Calculated properties

At the r2SCAN level, YMgZr2Ir4 (space group R-3m) shows a Fermi-level density of states of 0.39 per eV per atom.
According to r2SCAN+U, Na5V3Cl12 (space group P-62m) has a Fermi-level density of states of 0.32 per eV per atom.
At the r2SCAN+U level, CrV2O6 (space group C2/m) shows a Fermi-level density of states of 0.22 per eV per atom.
At the r2SCAN level, manganese gallium nitride (Mn3GaN) (space group Pm-3m) shows a Fermi-level density of states of 0.52 per eV per atom.
According to r2SCAN, Mg6PtCu2 (space group Immm) has a Fermi-level density of states of 0.36 per eV per atom.
According to r2SCAN, Zr5Si3S (space group P63/mcm) has a Fermi-level density of states of 0.34 per eV per atom.
At the r2SCAN level, Hf2Co5AlB2 (space group P4/mbm) shows a Fermi-level density of states of 0.27 per eV per atom.
At the r2SCAN level, NiRu2 (space group C2/c) shows a Fermi-level density of states of 1.01 per eV per atom.